According to ωB97X-D3(BJ), the reactant complex of the gas-phase abstraction Ti(N(CH3)2)2Cl2 + SiH3 → Ti(N(CH3)2)2Cl + SiH3Cl (doublet) has a distance between the Ti and Cl atoms whose bond is broken in the reaction of 2.26 Å, a Ti–Cl Mayer BO (bond cleaved in the reaction) of 1.02, a separation of the silicon and chlorine atoms between which the reaction forms a bond of 3.25 Å and a Mayer bond index of the Si-Cl bond that the reaction creates of 0.04.